Simulation summary

At the DFT-r2SCAN level, rhombohedral LiRuF₆(10-14) surface [R-3] (terminated by F over F, from the bulk band edges) shows an ionization energy of 9.19 eV. At the DFT-r2SCAN level, trigonal KNaThF₆(10-10) surface [P-3] (terminated by F over half a layer of Na and F, from the bulk band edges) shows an ionization energy of 8.19 eV. At the DFT-HSE06 level, monoclinic FePS(010) surface [P2₁/c] (terminated by PS over 2 Fe, from the bulk band edges) shows an ionization energy of 5.84 eV. At the DFT-HSE06 level, tetragonal Mg₂B₂₄C(110) surface [P-4n2] (terminated by half a layer of B over Mg, from the bulk band edges) shows an ionization energy of 4.82 eV. At the DFT-r2SCAN level, tetragonal FePdTeO₆(100) surface [P4₂nm] (terminated by O over 2 O, from the bulk band edges) shows an ionization energy of 7.05 eV. At the DFT-HSE06 level, orthorhombic MgNb₂O₄(011) surface [Pbcm] (terminated by 2 O over MgNb, from the bulk band edges) shows an ionization energy of 4.71 eV. At the r2SCAN+rVV10 level, tetragonal KPdPS₄(001) surface [P4₂/mnm] (terminated by half a layer of K over S, from the bulk band edges) shows an ionization energy of 4.24 eV. According to DFT-r2SCAN, tetragonal BaSrTi₂O₆(110) surface [I4mm] (terminated by BaSrO₂ over Ti₂O₄, from the bulk band edges) has an ionization energy of 3.31 eV. At the r2SCAN+rVV10 level, cubic Sr₃LaP₃(100) surface [P2₁3] (terminated by half a layer of P over SrLa, from the bulk band edges) shows an ionization energy of 3.66 eV. At the r2SCAN+U level, monoclinic Y₃VO₅(OH)₃(001) surface [P2₁/m] (terminated by 2 O over 3 H, from the bulk band edges) shows an ionization energy of 3.79 eV. According to DFT-HSE06, the (010) surface of wolframite-type MgWO4 [P2/c] (ending in 2 O over Mg, from the bulk band edges) has an ionization energy of 8.05 eV. According to DFT-r2SCAN, the (001) surface of Ca2RhNbO6 [P21/c] (ending in 2 O over RhNb, from the bulk band edges) has an ionization energy of 5.26 eV. At the DFT-HSE06 level, the (001) surface of SrMnO3 [C2221] (ending in half a plane of SrO over O and Mn, from the bulk band edges) shows an ionization energy of 6.87 eV. According to r2SCAN+rVV10, the (100) surface of InSb3S6 [P21/m] (ending in S over Sb, from the bulk band edges) has an ionization energy of 5.30 eV. At the DFT-HSE06 level, the (001) surface of HfZrS6 [Pm] (ending in 2 S over Zr, from the bulk band edges) shows an ionization energy of 6.43 eV. According to DFT-HSE06, triclinic Cu₄In₃AlSe₈(001) surface [P1] (terminated by Cu over Se, from the bulk band edges) has an ionization energy of 5.68 eV. At the DFT-HSE06 level, the (10-2) surface of HfZr3O8 [P-1] (ending in 4 O over 2 O, from the bulk band edges) shows an ionization energy of 6.90 eV. According to DFT-r2SCAN, orthorhombic AgPdGaO₄(001) surface [Imma] (terminated by half a layer of Ag over 2 O, from the bulk band edges) has an ionization energy of 5.33 eV. At the r2SCAN+U level, orthorhombic Ca₂VO₄(201) surface [Pbam] (terminated by Ca over O, from the bulk band edges) shows an ionization energy of 3.38 eV. According to DFT-HSE06, orthorhombic Mg₃V₂O₈(110) surface [Cmce] (terminated by O over half a layer of O and MgVO, from the bulk band edges) has an ionization energy of 8.98 eV. According to DFT-HSE06, monoclinic Ag₂GeTe₃(010) surface [Cc] (terminated by Te over GeTe, from the bulk band edges) has an ionization energy of 5.27 eV. At the r2SCAN+U level, monoclinic Ba₃Ti₄O₉(100) surface [C2] (terminated by Ba over Ti, from the bulk band edges) shows an ionization energy of 2.34 eV. At the DFT-HSE06 level, orthorhombic ZrSe₃(010) surface [Cmcm] (terminated by 2 Se over Zr, from the bulk band edges) shows an ionization energy of 5.77 eV. According to DFT-r2SCAN, the (0001) surface of rhombohedral K2LiAlF6 [R-3m] (ending in half a plane of Li over KF3, from the bulk band edges) has an ionization energy of 6.61 eV. According to r2SCAN+U, the (01-12) surface of LaFe3(BO3)4 [R32] (ending in half a plane of O over FeB, half a plane of O and O, from the bulk band edges) has an ionization energy of 6.56 eV. At the r2SCAN+U level, a (100)-oriented surface of triclinic SnVO(PO₄) [P-1] (terminated by O over Sn, from the bulk band edges) shows an ionization energy of 4.76 eV. According to DFT-HSE06, the (010) surface of Sr2SnO4 [Cmce] (ending in O over Sr, from the bulk band edges) has an ionization energy of 5.25 eV. At the DFT-HSE06 level, trigonal GeSb₄Se₇(0001) surface [P-3m1] (terminated by Se over Sb, Se and Ge, from the bulk band edges) shows an ionization energy of 5.11 eV. According to DFT-HSE06, wurtzite ZnSe(10-10) surface [P6₃mc] (terminated by ZnSe over ZnSe, from the bulk band edges) has an ionization energy of 6.29 eV. When ZnSe (F-43m) is measured, the ionisation energy is 6.76 eV. At the DFT-HSE06 level, a (103)-oriented surface of rorisite (CaClF) (terminated by CaCl over F, from the bulk band edges) shows an ionization energy of 8.01 eV. At the DFT-r2SCAN level, tetragonal BeCN₂(310) surface [I-42d] (terminated by Be over N, from the bulk band edges) shows an ionization energy of 7.29 eV. At the DFT-r2SCAN level, orthorhombic RbCdZrF₇(010) surface [Cmcm] (terminated by half a layer of Rb over F, from the bulk band edges) shows an ionization energy of 7.31 eV.